According to PBEsol+SOC, a (001) film of ZrTiSn (about 8 Å thick (on the ordered crystal's own axes)) has a work function Φ of 3.58 eV. At the DD-r²SCANH level, Na2B2Se7 (P-1) shows a theoretical widest band gap in the vicinity of the Fermi level of 2.897 eV and a theoretical E_LUMO − E_HOMO of 2.897 eV.